Simulation summary

When a Fe-on-Pt substitution in Pt2CuAl2 [P4/mbm] (1 out of 12) is calculated with LDA (remark: doubtful: it includes the strain energy of another functional's geometry), the substitution energy is 1.6 eV.
When SrMgPd2Ga [I-4m2] is calculated with r2SCAN+SOC, the electronic DOS in a window of about ±0.4 eV centered on the Fermi energy is 0.437 states/eV per atom.
We ran r2SCAN+rVV10 on the (100) surface of Sr2CoOsO6 [I4/m] (5.5 Å film) and found that its conduction band minimum below the vacuum level is 3.8 eV.
When a 2D sheet of tin disulfide (SnS2) [R-3m] (2 ML) is calculated with rVV10, the cleavage energy E_cl is 0.4 J/m².
When TeS [C2] is calculated with optB88-vdW (remark: doubtful: the cell and its end members may not have kept one structure), the alloy formation energy referenced to the P3221 phases of sulfur and tellurium is 13.78 meV/atom.
We ran PBEsol on a (0001) thin film of Mn2Ga2Sn (thickness ≈ 15 Å, indices referred to the ordered cell, Pb substituted for the outermost Ga) and found that its work function φ is 4.1 eV.
We ran r2SCAN on VNiGe (010) [Pnma] (3.6 Å thin film) and found that its electronic DOS in a window of about ±0.2 eV centered on the Fermi energy is 0.649 states/eV per atom.
When V2WFe4Ga [Pmmm] is calculated with PBEsol, the electronic DOS in a window of about ±0.4 eV centered on the Fermi energy is 1.006 states/eV per atom, the spin polarisation in the vicinity of the Fermi level is 39.41 %, the Hill shear modulus is 76.70 GPa, the VRH Young's modulus is 208.4 GPa, the largest normal-mode wavenumber at the simulation cell's Brillouin-zone center is 298.4 1/cm and the maximum atom-resolved spin moment is 1.496 μB.